{"compound": "melt-quenched amorphous Se57Ge17Si14Te12", "method": "r2SCAN with HSE06's shift", "remark": "a learned potential made the glass; this method failed a lab check: Tauc gap, between like materials", "computed Tauc optical gap [eV]": 1.34}
{"compound": "melt-quenched amorphous Si0.66Zr0.19La0.15O1.15N0.52", "method": "r2SCAN with HSE06's shift", "remark": "a learned potential made the glass", "computed Tauc optical gap [eV]": 4.18, "n at 633 nm": 1.917}